Computed values

According to MACE-MPA-0 (machine-learned potential), tetragonal Ca3BeN2O (P4/mmm) has an elastic constant C44 of 37.97 GPa, a Poisson's ratio (Hill average) of 0.261, a longitudinal speed of sound in a polycrystal of 7.699 km/s, a transverse speed of sound in a polycrystal of 4.376 km/s and an elastic Debye temperature of 593.1 K. At the DFT (LDA) level, cubic NbNiSn (F-43m) shows an elastic constant C44 of 67.34 GPa, a Poisson's ratio (Hill average) of 0.311, a longitudinal speed of sound in a polycrystal of 5.508 km/s, a transverse speed of sound in a polycrystal of 2.884 km/s and an elastic Debye temperature of 373.5 K. According to GFN1-xTB (tight binding), Pb6CdSTe6 (R3m) has an elastic constant C44 of 45.98 GPa, a Poisson's ratio (Hill average) of 0.326, a longitudinal speed of sound in a polycrystal of 3.434 km/s, a transverse speed of sound in a polycrystal of 1.744 km/s and an elastic Debye temperature of 189.5 K. According to PET-OMat-S (machine-learned potential), hexagonal NaCuS (P-6m2) has an elastic constant C44 of 13.96 GPa, a Poisson's ratio (Hill average) of 0.281, a longitudinal speed of sound in a polycrystal of 4.947 km/s, a transverse speed of sound in a polycrystal of 2.729 km/s and an elastic Debye temperature of 342.7 K.